First-principles data

bare Ru(0001) slab, reaction Ru(tmm)(CO)3 → Ru(tmm)(CO)2* + CO* (Ru(tmm)(CO)3 = tricarbonyl(trimethylenemethane)ruthenium) at a full inhibitor layer of 1-hexene (bound by BuCHCH2 → C6H11* + ½ H2; 4.4 per nm²), less one molecule per cell,, at a gas pressure of 10 Pa, in a 1.57 nm² simulation cell by transition-state theory on rev-vdW-DF2//r2SCAN+rVV10 (remark: not checked against measurements; from a constrained structure, not a true saddle; other bonds change too; the inhibitors move aside, over an unknown barrier; the top may be a constrained point on the way into the layer; the top may be too high; with estimated vibrations) → log10 of the rate constant of the reaction from the adsorbed state in s⁻¹ (250 °C) -4.0
dried amorphous SiO2 surface exposing strained Si sites (free OH density 1.4 nm⁻²), reaction [C2H6N]* + Ru(EtCp)2 → EtCp* + [C2H6N]Ru(EtCp) (Ru(EtCp)2 = bis(ethylcyclopentadienyl)ruthenium) at a full inhibitor layer of (dimethylamino)trimethylsilane (bound by SiMe3(NMe2) → SiC3H9* + C2H6N*; 0.7 per nm²), A = 1.45 nm² per cell by HSE06-D3(BJ)//r2SCAN+rVV10 (remark: not checked against measurements; a higher saddle may lie on the way; from a constrained structure, not a true saddle; one patch of a glass that a learned potential made; the slab has a lower form) → transition-state energy (relative to the separated reactants) 3.59 eV, activation barrier (from the adsorbed state) 4.76 eV
bare Rh(111), reaction MoO2Cl2 → MoO2Cl* + Cl* at a full inhibitor layer of butanethiol (bound by BuSH → C4H9S* + ½ H2; 7.0 per nm²), less one molecule per cell,, 0.99 nm² cell by r2SCAN+rVV10 (remark: r2SCAN+rVV10's magnetism here may be an artefact; the reference layer relaxed to a lower form) → reacting Mo-Cl distance at the transition state 2.82 Å, reacting Mo-Rh distance at the transition state 2.85 Å, reacting Cl-Rh distance at the transition state 2.35 Å
amorphous HfO2 film surface with an areal OH density of 6.7/nm², Hf(NO3)4 adsorbed on a full inhibitor layer of (dimethylamino)trimethylsilane (bound by SiMe3(NMe2) + H* → SiC3H9* + C2H7N; 2.5 per nm²), less one molecule per cell,, A = 1.19 nm² per cell by transition-state theory on rev-vdW-DF2//r2SCAN+rVV10 (remark: not checked against measurements; one patch of a glass that a learned potential made; with estimated vibrations) → Arrhenius activation energy of molecular desorption (250 °C) 1.58 eV, log10 of the rate constant of molecular desorption in s⁻¹ (150 °C) 2.7, log10 of the rate constant of molecular desorption in s⁻¹ (250 °C) 6.3, log10 of the rate constant of molecular desorption in s⁻¹ (350 °C) 8.7
bare Cu(110), reaction MoO2Cl2 → MoO2Cl* + Cl* at a full inhibitor layer of aniline (bound by aniline → C6H6N* + ½ H2; 3.7 per nm²), less one molecule per cell,, 1.08 nm² cell, gas at 10 Pa by transition-state theory on r2SCAN+rVV10 (remark: not checked against measurements; an upper limit; with estimated vibrations) → log10 of the net rate per site in s⁻¹, ignoring competing reactions (250 °C) 4.2, log10 of the net rate per site in s⁻¹, ignoring competing reactions (400 °C) 4.2, log10 of the net rate per site in s⁻¹, ignoring competing reactions (550 °C) 4.1
TiN (100), bare, reaction MoCl5 → MoCl4* + Cl* at a full inhibitor layer of benzenethiol (bound by PhSH → C6H5S* + ½ H2; 2.8 per nm²), A = 1.78 nm² per cell by optB88-vdW//r2SCAN+rVV10 (remark: not checked against measurements; a lower path may exist; the inhibitors move aside, over an unknown barrier; the top may be a constrained point on the way into the layer) → transition-state energy (relative to the separated reactants) -0.81 eV, shift of the transition-state energy by the inhibitor (inhibited less uninhibited surface, each at its best site) 4.26 eV
Si(100)-(2×1), with one NH2 and one H on each dimer, and every NH2 on the same side of the row, MoCl5 adsorbed, 1.18 nm² cell by r2SCAN+rVV10 (remark: includes a rearrangement of the surface; the adsorbed molecule has a nearly broken bond) → change in the cell's dipole moment on adsorption (positive if its positive end points outward) -1.19 e Å, zero-point correction to the adsorption energy 0.18 eV, harmonic entropy of adsorption (250 °C, 1 bar) -189 J/(mol K)
native Mo oxide modelled as amorphous MoO3 at an OH density of 4.1 nm⁻², after the reaction O-H* + MoF6 → O-MoF5* + HF, H2 adsorbed, at a gas pressure of 10 Pa, in a 1.46 nm² simulation cell by transition-state theory on ωB97M-V//r2SCAN+rVV10 (remark: not checked against measurements; one patch of a glass that a learned potential made; the precursor's own reaction is doubtful) → log10 of the equilibrium fractional coverage by the intact molecule, ignoring reactions (250 °C) -7.3
β-Si3N4(0001) with mixed OH/NH termination (6.0 and 6.0 groups per nm², respectively), bis(ethylbenzene)molybdenum adsorbed, A = 1.50 nm² per cell by r2SCAN+rVV10 (remark: not checked against measurements; the slab has a lower form) → molecular adsorption energy (negative if bound) -0.93 eV
bare Pt(111) slab, HfCl4 adsorbed on a full inhibitor layer of pyridine (bound by pyridine → C5H4N* + ½ H2; 4.2 per nm²), less one molecule per cell,, A = 1.67 nm² per cell by transition-state theory on r2SCAN+rVV10 (remark: not checked against measurements; it binds more strongly between the inhibitors; rates may be too high at low temperature; with estimated vibrations) → Arrhenius activation energy of molecular desorption (250 °C) 0.85 eV, log10 of the prefactor of molecular desorption in s⁻¹ (250 °C) 17.2, log10 of the rate constant of molecular desorption in s⁻¹ (150 °C) 7.0, log10 of the rate constant of molecular desorption in s⁻¹ (250 °C) 9.0, log10 of the rate constant of molecular desorption in s⁻¹ (350 °C) 10.3
bare Mo(110), reaction C5H15N2Si* → CH3* + C4H12N2Si* at a full inhibitor layer of tris(dimethylamino)(methyl)silane (bound by SiMe(NMe2)3 → SiC5H15N2* + C2H6N*; 1.3 per nm²), 1.54 nm² cell by RPBE//r2SCAN+rVV10 (remark: r2SCAN+rVV10 missed its lab check on layers' densities and losses; the products may lie far above their lowest places) → reaction energy (to the adsorbed products) 0.11 eV
bare W(110) slab, reaction [C4H9S]* + SiH3(NSi2H6) → NSi2H6* + [C4H9S]SiH3 at a full inhibitor layer of butanethiol (bound by BuSH → C4H9S* + ½ H2; 6.1 per nm²), less one molecule per cell,, at a gas pressure of 10 Pa, in a 1.48 nm² simulation cell by transition-state theory on optB88-vdW//r2SCAN+rVV10 (remark: not checked against measurements; from a constrained structure, not a true saddle; the reference layer relaxed to a lower form; the top may be a constrained point on the way into the layer; with estimated vibrations) → log10 of the rate constant of the reaction from the adsorbed state in s⁻¹ (250 °C) 0.7
wurtzite CoO(0001) with 5.7 bridging OH per nm² (a model of native cobalt oxide), HfCl4 adsorbed on a full inhibitor layer of 3-hexyne (bound by hexyne + H* → C6H11*; 2.8 per nm²), at a gas pressure of 10 Pa, in a 1.40 nm² simulation cell by transition-state theory on optB88-vdW//r2SCAN+rVV10 (remark: not checked against measurements; this method nearly closes the oxide's gap; with estimated vibrations) → log10 of the equilibrium fractional coverage by the intact molecule, ignoring reactions (250 °C) -8.8
pristine amorphous Al2O3, reaction HfCl4 → HfCl3* + Cl* at a full inhibitor layer of aniline (bound by aniline → C6H6N* + H*; 2.7 per nm²), A = 1.11 nm² per cell by r2SCAN+rVV10 (remark: not checked against measurements; one patch of a glass that a learned potential made) → transition-state energy (relative to the separated reactants) 0.62 eV, activation barrier (from the adsorbed state) 1.86 eV, shift of the transition-state energy by the inhibitor (inhibited less uninhibited surface, each at its best site) 3.23 eV
bare Co(0001) slab, reaction [C4H9O3P]H* + MoCl5 → [C4H9O3P]MoCl4* + HCl at a full inhibitor layer of butylphosphonic acid (bound by BuPO3H2 → PC4H10O3* + ½ H2; 5.4 per nm²), at a gas pressure of 10 Pa, in a 1.47 nm² simulation cell by transition-state theory on optB88-vdW//r2SCAN+rVV10 (remark: not checked against measurements; from a constrained structure, not a true saddle; the adsorbed precursor is ionized, so this holds only at about one per cell; with estimated vibrations) → log10 of the rate constant of the reaction from the adsorbed state in s⁻¹ (400 °C) -27.4
OH/H-terminated Si0.5Ge0.5(100) (Si-OH and Ge-H on every dimer, alternating from side to side along the row), reaction O-H* + MoO2Cl2 → O-MoO2Cl* + HCl, A = 1.22 nm² per cell by r2SCAN+rVV10 (remark: one random arrangement of the alloy) → H-Cl distance at the transition state (a bond that the reaction forms) 1.51 Å, Mo-O distance at the transition state (a bond that the reaction forms) 1.96 Å, O-H distance at the transition state (a bond that the reaction breaks) 1.25 Å, Mo-Cl distance at the transition state (a bond that the reaction breaks) 2.97 Å, lower bound on the transition state's imaginary frequency 552 cm-1, zero-point correction to the transition-state energy (relative to the separated reactants) -0.11 eV
disordered RuO2 layer on Ru(0001), with 3.8 OH per nm² (a model of ruthenium's native oxide), reaction Ti(NMe2)4 → Ti(NMe2)3* + NMe2* (Ti(NMe2)4 = tetrakis(dimethylamido)titanium), 1.57 nm² cell, gas at 10 Pa by transition-state theory on r2SCAN+rVV10 (remark: this method missed its lab check on sticking probabilities; includes a change of the surface's moments; includes a rearrangement of the surface; one patch of a glass that a learned potential made; other bonds change too; with estimated vibrations) → log10 of the prefactor of the reaction from the adsorbed state in s⁻¹ (250 °C) 12.4, log10 of the rate constant of the reaction from the adsorbed state in s⁻¹ (250 °C) -0.1